Computed values

C6H15NO2 in P-1 by r²SCAN+rVV10 -> rigidity modulus 4.6 GPa, E-modulus 12.2 GPa, Poisson coefficient 0.33, calculated density 1.15 g/cm^3, modulus of hydrostatic compression 11.1 GPa, universal elastic anisotropy (AU) 2.2
protactinium diantimonide in P4/nmm by r²SCAN+rVV10 -> rigidity modulus 46.1 GPa, E-modulus 117 GPa, Poisson coefficient 0.27, calculated density 9.72 g/cm^3, modulus of hydrostatic compression 83.1 GPa, universal elastic anisotropy (AU) 0.49